DFT results

According to r2SCAN, orthorhombic tin carbide Sn7C in Amm2 (remark: doubtful: the result may have an error that comes from the set-up or the analysis) has a mean first-shell distance at the Sn site of 2.734 angstrom.
According to rev-vdW-DF2, monoclinic Co-Au-Sn compound CoAuSn4 in C2/m has a mean first-shell distance at the Sn site of 2.982 angstrom.
According to PBEsol, monoclinic tin carbide Sn9C in Cm has a mean first-shell distance at the Sn site of 2.746 angstrom.
According to PBE, monoclinic zirconium tin oxide ZrSn3O8 in P2 has a mean first-shell distance at the Sn site of 2.167 angstrom.